| Formula | Symmetry | Case | Theory | Remark | Result |
|---|---|---|---|---|---|
| TaTiC2 | No. 123 | - | r²SCAN | - | lattice constant a 3.118 Å; c-axis lattice parameter 4.400 Å |
| NiMoB2 | No. 62 | neutral Ni-on-Mo antisite (Ni_Mo), 32-site supercell, all Δμ = 0 relative to the elemental phases | r²SCAN | - | defect formation enthalpy ΔH_f 2.1 eV |
| Nb6TaTi | No. 38 | Mn atom occupying a Nb lattice site (Mn_Nb) (site 2 of 4), 1-in-24 replacement | r2SCAN+rVV10 | - | substitutional energy 0.4 eV |
| palladium ditelluride (PdTe2) | No. 205 | Bi atom occupying a Te lattice site (Bi_Te), 1-in-16 replacement | DFT-LDA | doubtful: it includes the strain energy of another functional's geometry | substitutional energy 0.1 eV |
| Al2PtIrMg4 | No. 187 | Ca atom occupying a Mg lattice site (Ca_Mg) (next to 3 Al, 3 Ir, 4 Mg and 1 Pt), 1-in-16 replacement | SG4 | - | DOS near E_F (about ±0.4 eV) 0.433 states/eV per atom |
| MnCr2 (0001) surface | No. 164 | d_slab = 12.2 Å | BLYP | doubtful | DOS near E_F (about ±0.2 eV) 1.381 states/eV per atom |
| Pt4CaGe2 | No. 136 | neutral Ge self-interstitial (Ge_i), 28-atom supercell | GGA-PBEsol | - | DOS near E_F (about ±0.4 eV) 0.388 states/eV per atom |
| silver tetrathioarsenate (Ag3AsS4) | No. 31 | - | HSE | - | calculated bandgap energy 1.7 eV |
| PdCo3Fe4 (100) surface | No. 139 | d_slab = 3.8 Å | GGA-PBEsol | - | DOS near E_F (about ±0.2 eV) 1.006 states/eV per atom; spin polarization ratio near the Fermi energy -60.84 %; largest single-site spin moment (m_max) 2.945 Bohr magnetons |
| M-type LuTaO4 | C2/c | Pd substituting for Lu, 1 in 4 | r²SCAN | - | substitutional energy 10.8 eV |
| Ba3Cd4Au4 | Immm | - | SevenNet-0 (machine-learned potential) | - | Debye temperature (elastic) 124.0 K |
| Pt2MnSe6 | - | neutral missing Pt atom (V_Pt) in a sheet, 27-atom supercell | GGA-PBEsol | doubtful | IP 5.1 eV |
| SnTeS4 | No. 31 | nanosheet, 1L | DFT-LDA | - | IP 6.0 eV |
| RuLi4H6 | No. 167 | neutral O interstitial (O_i), 44-site supercell, all Δμ = 0 relative to the elemental phases | rev-vdW-DF2 | doubtful: it includes the strain energy of another functional's geometry | defect formation enthalpy ΔH_f -2.6 eV |
| Ti4VAl2C3 | R3m | Si substituting for C (site 2 of 3), 1 in 12 | GGA-PBEsol | - | DOS near E_F (about ±0.4 eV) 0.436 states/eV per atom |
| NbTi4Zr2N7 | No. 71 | - | HSE | - | DOS near E_F (about ±0.4 eV) 0.326 states/eV per atom |